DFT results

Task: estimate the DFT-r2SCAN result for MnRhZn (Cm).
Answer: field gradient Vzz (Zn) 2.74 ×10²¹ V/m², field gradient's asymmetry (Zn) 0.61, quadrupole coupling size (Zn) 8.09 MHz and highest NQR line (Zn) 2.28 MHz

Task: estimate the DFT-r2SCAN result for orthorhombic Mg2Zn5Ga4 (Immm).
Answer: field gradient Vzz (Mg) 1.06 ×10²¹ V/m², field gradient's asymmetry (Mg) 0.30, quadrupole coupling size (Mg) 5.12 MHz, highest NQR line (Mg) 1.51 MHz, field gradient Vzz (Ga) -0.83 ×10²¹ V/m² and field gradient's asymmetry (Ga) 0.47